First-principles data

Task: estimate the PBE0-D3(BJ) result for the gas-phase reaction [Ta(OH)5]2 → 2 Ta(OH)5 (remark: not checked against measurements).
Answer: enthalpy change of dissociation at 298 K 136.2 kJ mol⁻¹ and reaction entropy ΔSr (298 K, 1 bar) 240 J/(mol K)

Q: What does rev-vdW-DF2 give for NiI2/NiAl(110) with mixed Al/Ni termination?
A: The change in zero-point energy upon adsorption is 0.03 eV, the q_ads (Bader) is -1.07 e, the adsorbate-induced work function change, one adsorbate per 0.94 nm² is -0.03 eV and the highest unscaled harmonic adsorbate frequency ω_max is 244 cm-1.

Task: estimate the LAK on r2SCAN geometries result for an O atom (bonded to 1 In, 1 Ga and 2 Zn at 1.92 to 2.13 Å) in a-InGaZnO4 (cooling rate 3 K/ps) (melt-quench model no. 7, without defects) (remark: such values missed their lab check; a learned potential made the glass).
Answer: ¹⁷O quadrupolar coupling constant C_Q -2.10 MHz

Task: estimate the one-shot HSE06 on r2SCAN+rVV10 orbitals and geometries result for an unsupported (010) nanosheet comprising 8 cationic layers of orthorhombic Pbcn-ZrO2 (bare slab, Miller indices for a 5.0 × 5.6 × 5.2 Å cell) (remark: not checked against measurements; the Pbcn crystal isn't quite a minimum; the film left that phase as it relaxed, and what it became depends on the search).
Answer: surface excess energy per unit area relative to the parent crystal, averaged over both sides 1.207 J m-2 and total energy relative to the bulk m-phase (P21/c) 354.0 meV per cation